Simulation summary

MgZn$_{2}$Cd$_{2}$O$_{5}$ (space group No. 8) | PBE+D3(BJ) (remark: doubtful: it includes the strain energy of another functional's geometry) | formation energy: -1.48 eV/atom
BiSbTe$_{3}$ (space group No. 166) | DFT (LDA) | formation energy: -0.17 eV/atom
Al3In3P5As (space group P1) | PET-OMAD-S (machine-learned potential) | formation energy: -0.36 eV/atom
HfTa$_{3}$Se$_{3}$O$_{5}$ (space group No. 25) | MACE-MPA-0 (machine-learned potential) | formation energy: -2.05 eV/atom
PtIr$_{3}$Ge$_{2}$Si$_{2}$ (space group No. 6) | DFT (PBEsol) | formation energy: -0.57 eV/atom
PTaC$_{2}$ (space group No. 160) | rev-vdW-DF2 (remark: doubtful: it includes the strain energy of another functional's geometry) | formation energy: 0.35 eV/atom
Pb$_{2}$SnGeS$_{4}$ (space group No. 6) | rev-vdW-DF2 | formation energy: -0.55 eV/atom
chalcopyrite CuGaS2 (space group I-42d) | PET-OMat-S (machine-learned potential) | formation energy: -0.58 eV/atom
trilithium bismuthide (Li$_{3}$Bi) (space group No. 194) | SCAN (remark: doubtful: it includes the strain energy of another functional's geometry) | formation energy: -0.61 eV/atom; vs experimental value: Li3Bi (Fm-3m): formation enthalpy -55.5 kcal/mol (298 K)
Cd$_{2}$ZnTe$_{3}$ (space group No. 5) | WC (remark: doubtful: it includes the strain energy of another functional's geometry) | formation energy: -0.38 eV/atom
Al7Ga2P3As6 (space group Cm) | PBE+D3 (remark: doubtful: it includes the strain energy of another functional's geometry) | formation energy: -0.51 eV/atom
TiVO4 (space group Pmn21) | DFT (PBE) | formation energy: -2.70 eV/atom
InGaAlBN$_{4}$ (space group No. 6) | DFT (r2SCAN) (remark: doubtful: it includes the strain energy of another functional's geometry) | formation energy: -0.63 eV/atom
NiAg$_{3}$Al$_{6}$ (space group No. 164) | DFT (r2SCAN) | formation energy: -0.11 eV/atom
LiAsSe$_{2}$ (space group No. 12) | DFT (PBEsol) | formation energy: -0.55 eV/atom
In3GaSb4 (space group Cm) | PET-MAD-S 1.6 (machine-learned potential) | formation energy: -0.23 eV/atom
K$_{4}$I$_{3}$Cl (space group No. 229) | DFT (PBEsol) | formation energy: -1.64 eV/atom
CdHg$_{3}$S$_{4}$ (space group No. 215) | DFT (PBE) (remark: doubtful) | formation energy: -0.30 eV/atom
TlBi (space group No. 216) | DFT (PBEsol) | formation energy: 0.23 eV/atom
alpha-argentic fluoride, 2D slab, 1L | PET-MAD-S 1.6 (machine-learned potential) (remark: doubtful: it includes the strain energy of another functional's geometry) | formation energy: -1.19 eV/atom
BiSbSeTe2 (space group C2/m) | PET-OMAD-S+D3(BJ) (machine-learned potential) | formation energy: -0.24 eV/atom
HfZr$_{2}$CN$_{2}$ (space group No. 164) | PET-MAD-S 1.6 (machine-learned potential) | formation energy: -1.72 eV/atom
Sc$_{4}$In$_{4}$AlGaN$_{10}$ (space group No. 6) | DFT (PBEsol) | formation energy: -0.84 eV/atom
monoclinic molybdenum(IV) telluride, 2D slab, 1L | PBE+D3(BJ) | formation energy: -0.12 eV/atom
ScHfCo$_{2}$ (space group No. 225) | PET-OMat-S (machine-learned potential) | formation energy: -0.40 eV/atom
VCoSi (space group No. 216) | DFT (LDA) | formation energy: -0.59 eV/atom
NaMnFeAs$_{2}$ (space group No. 67) | DFT (PBEsol) | formation energy: -0.24 eV/atom
ScInAl$_{2}$O$_{6}$ (space group No. 146) | DFT (r2SCAN) (remark: doubtful: it includes the strain energy of another functional's geometry) | formation energy: -3.06 eV/atom
TlGaSeTe (space group No. 160) | PBE+D3 (remark: doubtful: it includes the strain energy of another functional's geometry) | formation energy: -0.24 eV/atom
SnGeSb$_{4}$Te$_{8}$ (space group No. 8) | PET-MAD-S 1.6 (machine-learned potential) (remark: doubtful: it includes the strain energy of another functional's geometry) | formation energy: -0.13 eV/atom
Zn$_{2}$SSe (space group No. 160) | DFT (LDA) (remark: doubtful: it includes the strain energy of another functional's geometry) | formation energy: -0.80 eV/atom
In5GaAl2P8 (space group Amm2) | DFT (PBE) | formation energy: -0.34 eV/atom